Simulation summary

intermetallic PtCuAl3 (No. 156), (0001) plane strained biaxially by +1% by EAM (force field) => total energy per atom referenced to zero strain 1.394 meV per atom, avg. in-plane stress (+ = tension) 1.399 GPa
ordered Sc0.5In0.5N (No. 166), ε_[0001] = +0.75%, uniaxial by PBE => total energy per atom referenced to zero strain 0.635 meV per atom, uniaxial normal stress (compression negative) 2.297 GPa
BiSbSeTe2 (No. 160), ε_[0001] = -1.2%, uniaxial by PET-MAD-S 1.6+D3(BJ) (machine-learned potential) => total energy per atom referenced to zero strain 0.571 meV per atom, uniaxial normal stress (compression negative) -0.466 GPa
HfPtSi (hafnium platinum silicide) (No. 62), (001) plane strained biaxially by +0.5% by PBEsol => total energy per atom referenced to zero strain 0.900 meV per atom, avg. in-plane stress (+ = tension) 1.816 GPa
intermetallic Na2MgSn (No. 194), (0001) plane strained biaxially by +1.5% by PBEsol => total energy per atom referenced to zero strain 2.689 meV per atom, avg. in-plane stress (+ = tension) 1.138 GPa
BiOI, sheet, uniaxially strained by +3% along a shortest lattice vector, transverse dimensions unchanged by LDA => total energy per atom referenced to zero strain 6.483 meV per atom, 2D uniaxial stress σ (positive in tension) 2.607 N/m
Ba2TiSnO6 (barium titanium tin oxide) (No. 25), ε_[001] = +0.8%, uniaxial by PBE => total energy per atom referenced to zero strain 0.333 meV per atom, uniaxial normal stress (compression negative) 1.075 GPa
intermetallic Mg7V (No. 139), (110) plane strained biaxially by -2.4% by PET-OMat-S (machine-learned potential) (remark: doubtful) => total energy per atom referenced to zero strain 3.072 meV per atom, avg. in-plane stress (+ = tension) -1.075 GPa
ordered W0.6Mo0.4 (No. 69), (001) plane strained biaxially by -3% by PBE (remark: doubtful) => total energy per atom referenced to zero strain 50.05 meV per atom
Ga6Te3Se2S, sheet, +2% in-plane biaxial strain by PBE => total energy per atom referenced to zero strain 4.983 meV per atom, average in-plane stress (tensile positive) 1.104 N/m
BaSrTiHfO6 (No. 82), (110) plane strained biaxially by -2% by PET-MAD-S 1.6 (machine-learned potential) => total energy per atom referenced to zero strain 12.94 meV per atom, avg. in-plane stress (+ = tension) -8.118 GPa
CuGaSe2 (copper gallium selenide) (No. 123), ε_[001] = -1.5%, uniaxial by PET-MAD-S 1.6 (machine-learned potential) => total energy per atom referenced to zero strain 1.370 meV per atom, uniaxial normal stress (compression negative) -1.645 GPa